## InAl3As2Sb2 (Cmm2), neutral V_In, 32-atom cell, from the pure elements
r2SCAN+D3(BJ) results
defect formation enthalpy ΔHf: 3.01 eV

## Sr3Fe2SnO9 (P-3), neutral V_Fe, 45-atom cell, from the pure elements
r2SCAN results
defect formation enthalpy ΔHf: 7.24 eV

## Sn2Ge3SeTe4 (Cm), neutral V_Te (site 1 of 4), 30-atom cell, from the pure elements
r2SCAN+rVV10 results
defect formation enthalpy ΔHf: 2.76 eV

## In5Ga2P3As4 (Cm), neutral V_As (site 2 of 4), 42-atom cell, from the pure elements
HSE06 results
remark: doubtful: it includes the strain energy of another functional's geometry
defect formation enthalpy ΔHf: 2.89 eV

## Sb4Se3 (R-3m), neutral Sb_i, 28-atom cell, Sb-rich
HSE06+D3(BJ) results
remark: doubtful: it includes the strain energy of another functional's geometry
defect formation enthalpy ΔHf: 1.78 eV

## Na2SVO4F3 (P-1), neutral O vacancy (site 4 of 4), 44-atom cell, from the pure elements
HSE06 results
remark: doubtful: it includes the strain energy of another functional's geometry
defect formation enthalpy ΔHf: 2.75 eV

## Hf6PtAl2 (P-62m), neutral Hf vacancy (12-fold site), 27-atom cell, from the pure elements
PBEsol results
defect formation enthalpy ΔHf: 3.00 eV

## Sr3Pd4Sb4 (Immm), neutral V_Sr (12-fold site), 33-atom cell, from the pure elements
r2SCAN+SOC results
remark: doubtful: it includes the strain energy of another functional's geometry
defect formation enthalpy ΔHf: 3.86 eV

## Al2SnTe (I-42d), neutral Al_Te, 32-atom cell, from the pure elements
PBEsol+D3 results
remark: doubtful: it includes the strain energy of another functional's geometry
defect formation enthalpy ΔHf: 2.92 eV

## ZrPd6Zn (P4/mmm), neutral Pd_Zn, 32-atom cell, from the pure elements
HSE06 results
remark: doubtful: it includes the strain energy of another functional's geometry
defect formation enthalpy ΔHf: 1.53 eV

## Ta2PtAl3 (R-3m), neutral Pt_Ta, 24-atom cell, from the pure elements
r2SCAN results
defect formation enthalpy ΔHf: 0.68 eV

## CsNaHgTe2 (I-4m2), neutral Hg vacancy, 45-atom cell, from the pure elements
r2SCAN results
defect formation enthalpy ΔHf: 1.96 eV

## Fe3Co4Pt (I4/mmm), neutral Pt_Co, 32-atom cell, from the pure elements
PBEsol results
defect formation enthalpy ΔHf: 0.09 eV

## SbP5 (Cm), neutral P vacancy (site 2 of 5), 60-atom cell, Sb-rich
r2SCAN+rVV10 results
remark: doubtful: it includes the strain energy of another functional's geometry
defect formation enthalpy ΔHf: 1.34 eV

## ZrAuZn2 (F-43m), neutral H interstitial, 32-atom cell, from the pure elements
PBEsol results
defect formation enthalpy ΔHf: 0.65 eV

## Y2Pd4Ga3Ge (P-4m2), neutral Y_Pd (site 1 of 3), 30-atom cell, from the pure elements
PET-OMat-S (machine-learned potential) results
defect formation enthalpy ΔHf: 1.30 eV

## Mg14GaSn (P-6m2), neutral Mg_i, 32-atom cell, from the pure elements
LDA results
remark: doubtful: it includes the strain energy of another functional's geometry
defect formation enthalpy ΔHf: 1.11 eV

## Sc6PtSn2 (P31m), neutral Pt_i, 27-atom cell, from the pure elements
PBEsol results
defect formation enthalpy ΔHf: -0.44 eV

## Hf4TaC5 (R-3m), neutral Ta_Hf (site 1 of 2), 30-atom cell, from the pure elements
revTPSS results
remark: doubtful: it includes the strain energy of another functional's geometry
defect formation enthalpy ΔHf: 0.61 eV

## KLaTi2O6 (P4/mmm), neutral Li_i, 40-atom cell, from the pure elements
PBEsol results
defect formation enthalpy ΔHf: 0.61 eV

## YF3 (P-3c1), neutral F vacancy (next to 6 F and 3 Y), 24-atom cell, F-rich
LDA results
defect formation enthalpy ΔHf: 6.72 eV

## ScRh3B2 (P6/mmm), neutral B vacancy, 36-atom cell, from the pure elements
PBEsol results
defect formation enthalpy ΔHf: 0.71 eV

## Sc2AuAl3 (R-3m), neutral Al-on-Sc antisite, 24-atom cell, from the pure elements
HSE06 results
remark: doubtful: it includes the strain energy of another functional's geometry
defect formation enthalpy ΔHf: 1.69 eV

## TiMo3Ga2C2 (P3m1), neutral Ga_Mo (site 3 of 3), 32-atom cell, from the pure elements
r2SCAN results
defect formation enthalpy ΔHf: 2.44 eV

## MgPtCu4 (F-43m), neutral Cu vacancy, 24-atom cell, from the pure elements
PET-OMat-S (machine-learned potential) results
defect formation enthalpy ΔHf: 0.67 eV

## ordered Cd0.75Hg0.25Te (Pmm2), neutral Cd_Hg, 32-atom cell, from the pure elements
r2SCAN+SOC results
remark: doubtful: it includes the strain energy of another functional's geometry
defect formation enthalpy ΔHf: -0.68 eV

## Sr2Pt4CuAl3 (P-4m2), neutral V_Al (4-fold site), 30-atom cell, from the pure elements
LDA results
remark: doubtful: it includes the strain energy of another functional's geometry
defect formation enthalpy ΔHf: 2.29 eV

## Nb4GaTe6Se2 (Imm2), neutral Nb-on-Te antisite (site 2 of 3), 26-atom cell, from the pure elements
SevenNet-l3i5 (machine-learned potential) results
defect formation enthalpy ΔHf: 2.66 eV

## HfSnSi2O8 (Cmmm), neutral H interstitial, 48-atom cell, from the pure elements
r2SCAN results
remark: doubtful: it includes the strain energy of another functional's geometry
defect formation enthalpy ΔHf: 2.47 eV

## In7GaSe4S4 (P1), neutral In vacancy (site 2 of 7), 32-atom cell, from the pure elements
rVV10 results
remark: doubtful
defect formation enthalpy ΔHf: 2.23 eV

## Mg8LaAg4 (I4/mmm), neutral Mg vacancy (14-fold site), 52-atom cell, from the pure elements
HSE06 results
remark: doubtful: it includes the strain energy of another functional's geometry
defect formation enthalpy ΔHf: 1.15 eV

## TaW3Se8 (Pmm2), neutral V_Se (site 3 of 4), 24-atom cell, from the pure elements
PET-OMAD-S (machine-learned potential) results
remark: doubtful: it includes the strain energy of another functional's geometry
defect formation enthalpy ΔHf: 3.47 eV